Simulation summary

TiZr₂N₃ (P-3m1) | WC | theoretical band gap 0.0 eV